According to r2SCAN meta-GGA, Sc3Rh2Pt (P4/mmm) (-2% biaxial strain in the (001) plane) (remark: doubtful: the k-mesh, or the interpolation on it, may be too coarse) has a lattice constant c of 9.942 Å, a density of 8.938 g/cm³, a shortest distance from Rh to its first shell of neighbours of 2.770 Å, a longest distance from Rh to its first shell of neighbours of 2.777 Å and a strain normal to the (001) plane of 1.896 %.

At the r2SCAN meta-GGA level, Ba2LuO6Ru (P4/mmm, tetragonal) (fixed Sr2LuRuO6 cell) (remark: doubtful) shows a spin polarisation near the Fermi level of 13.55 %.

According to MACE-MPA-0 (machine-learned potential), AlTaW6 (P4/mmm, tetragonal) has a bulk modulus of 292 GPa.

According to GGA-PBEsol, In5S4Si (I4/m, tetragonal) (fixed Sc5SiS4 cell) has a mean distance to the nearest neighbour of 2.560 Å and a mean distance from the In site to its 6 nearest neighbours of 2.604 Å.

At the GGA-PBEsol level, AlCu2Fe4Hf4In3Rh2 (Fmm2, orthorhombic) ((001) plane strained biaxially by -0.5%) shows a magnetic moment of 0.00 μB/atom.

At the HSE06 hybrid DFT level, Co3FeNi3Pd (P4mm, tetragonal) shows a formation energy of -0.14 eV/atom.

According to B3PW91, GaIn3P3As (Pm) has a computed band gap of 1.33 eV.

At the DD-PBE0 level, C5H16N2O10P2 (P-1, triclinic) (external pressure of 2 GPa) shows a computed smallest direct gap of 7.457 eV.

According to MACE-MPA-0 (machine-learned potential), CuIn2S4 (I-4, tetragonal) has a shear modulus (Hill average) of 9.39 GPa, a Young's modulus (Hill average) of 23.69 GPa, an elastic constant C11 of 19.77 GPa, an elastic constant C12 of 16.60 GPa, an elastic constant C13 of 12.12 GPa and an elastic constant C33 of 27.95 GPa.

At the GGA-PBEsol level, Fe2Pt (P-3m1, trigonal) (external pressure of 20 GPa) shows a magnetic moment of 1.95 μB/atom.

According to HSE06 hybrid DFT, AsB4Mo10P (I422, tetragonal) (-2% uniaxial strain parallel to [100]) has a computed band gap of 0.00 eV.

At the rev-vdW-DF2 level, C8Si5Ti3 (P3m1, trigonal) shows a formation energy of 0.45 eV/atom.

At the PBEsol+DMFT level, Cr2Fe5Pd3 (P2/m, monoclinic) (under +2.25% shear between [001] and [010]) (remark: doubtful: the cells may differ in a second way, such as a distortion that only some of them made, so their differences needn't come from the stated change) shows a largest lasting moment of a d shell in the paramagnet of 2.725 μB and a largest instantaneous moment of a d shell of 3.235 μB.

At the MACE-MPA-0 (machine-learned potential) level, V6GaFe (Pm-3) (remark: without LO-TO splitting) shows a highest zone-center phonon of 160 cm-1.

At the DFT-LDA level, CIN (P4/nmm, tetragonal) shows a volume of 25.4 Å³/atom.

At the SevenNet-l3i5 (machine-learned potential) level, CdHg2ZnTe4 (I-4) (-0.8% biaxial strain in the (001) plane) shows an energy relative to the unstrained cell of 0.495 meV/atom and a mean in-plane stress, positive in tension of -0.285 GPa.

At the sX-LDA level, Be5Cd3S4Se4 (P3m1, trigonal) (external pressure of 16 GPa) shows a computed smallest direct gap of 0.933 eV.

According to HSE06 hybrid DFT, BiCl6Rb (R-3m, rhombohedral) (fixed CsBiCl6 cell) has a computed band gap of 1.88 eV.

According to r2SCAN meta-GGA, Sc3SbIn2F14 (Imm2) (at 15 GPa) has a hole mass (harmonic mean over directions) of 3.586 m_e.

At the r2SCAN meta-GGA level, MoRh6Sn (P4/mmm) (-2% biaxial strain in the (001) plane) shows a lattice constant a of 3.796 Å, a lattice constant c of 7.944 Å, a density of 12.07 g/cm³, a mean distance to the nearest neighbour of 2.674 Å, a shortest distance from Mo to its first shell of neighbours of 2.671 Å and a longest distance from Mo to its first shell of neighbours of 2.684 Å.

According to r2SCAN meta-GGA, Ta2VPd9 (P4/mmm) has a formation energy of -0.37 eV/atom.

At the optB88-vdW level, B2Ni2Y (Fddd, orthorhombic) shows a density of states within about 0.2 eV of the Fermi level of 0.556 states/eV per atom.

At the HSE06 hybrid DFT level, Au2V (Cmcm, orthorhombic) ((001) plane strained biaxially by -1%) shows a magnetic moment of 0.00 μB/atom.

According to HSE06+D3(BJ), XeF4 (xenon tetrafluoride) (I4/m, tetragonal) (external pressure of 4 GPa) has a computed smallest direct gap of 5.019 eV and a hole mass (harmonic mean over directions) of 2.204 m_e.